First-principles data

WC gives a neutral Nb monovacancy (V_Nb) in Al₃RhNb₂ (space group P6₃/mmc) (supercell size: 36 atoms, reference: pure elements) (remark: doubtful: it includes the strain energy of another functional's geometry) a defect formation energy of 3.63 eV.
DFT-r2SCAN predicts that a (0 1 0)-oriented surface of Ga₂InP₂Sb (space group Cm) (slab thickness = 4.1 Å) has an electron affinity of 3.55 eV.
HSE12 gives the (101) surface of SrGaAlSe4 (space group P4/nbm) (7.2 Å film) an electron affinity of 3.27 eV.
DFT-PBEsol gives a neutral O vacancy (site 4 of 5) in Sc2AlNbO7 (space group Cm) (33-atom cell) a calculated widest gap near the Fermi level of 2.327 eV and a calculated gap between filled and empty levels of 1.675 eV.
r2SCAN+SOC predicts that a Sb substitutional on Sn (Sb_Sn) (next to 4 Ag, 2 Cu and 8 Ni) in Sn₄Cu₃AgNi₈ (space group P4/mmm) (1 of 8 replaced) has a density of states within about 0.4 eV of the Fermi level of 0.533 states/eV per atom.
DFT-HSE06 gives Zr₃NO (space group R3̄) a density of states within about 0.2 eV of the Fermi level of 0.379 states/eV per atom.
DFT-HSE06 gives an Ag substitutional on Pd (Ag_Pd) in Pd₄Sc₅Si₆ (space group Immm) (8.33% Ag substitution) a density of states within about 0.4 eV of the Fermi level of 0.217 states/eV per atom.
DFT-r2SCAN gives an In substitutional on Ga (In_Ga) in GaCoY (space group P31m) (1 of 9 replaced) (remark: doubtful: the cells may differ in a second way, such as a distortion that only some of them made, so their differences needn't come from the stated change) a lattice constant a of 6.952 Å, a lattice constant c of 3.789 Å and a mean distance from the doped site to its 12 nearest neighbours of 2.968 Å.
DFT-HSE06 predicts that a (101̄0)-oriented surface of Ga₂Pt₂Rh (space group P3̄m1) (slab thickness = 10.7 Å) has a density of states within about 0.2 eV of the Fermi level of 0.199 states/eV per atom.
DFT-PBEsol gives Ga₂In₃PSb₄ (space group R3m) a lowest optical phonon at the zone centre (negative if imaginary) of 26.75 cm⁻¹.
DFT-PBEsol predicts that LiBa2RuO6 (space group Fm-3m) has a net moment of 0.02 μB/atom.
DFT-PBEsol gives a (0 1 0)-oriented surface of CuPt₃Mn (space group Cmcm) (slab thickness = 9.2 Å) (remark: not the ground state) a density of states within about 0.2 eV of the Fermi level of 0.924 states/eV per atom, a spin polarisation near the Fermi level of 45.91 % and a largest spin moment on one atom of 3.338 μB.
DFT-r2SCAN predicts that CuO (cupric oxide) (space group I4/m) has an energy of formation of -0.63 eV/atom. As measured, CuO (tenorite, C2/c) has a formation enthalpy of -157.3 kJ/mol (298 K).
MACE-MPA-0+D3(BJ) (machine-learned potential) gives Ga3AlAs2Sb2 (space group Amm2) an energy of formation of -0.20 eV/atom.
DFT-r2SCAN gives Ga₄Cu₄InMg₁₅ (space group C2) a density of states within about 0.4 eV of the Fermi level of 0.351 states/eV per atom.
HISS predicts that a Ga substitutional on Cd (Ga_Cd) (site 2 of 3) in HgCd₅O₆ (space group C2/m) (1 of 15 replaced) has a density of states within about 0.4 eV of the Fermi level of 0.034 states/eV per atom.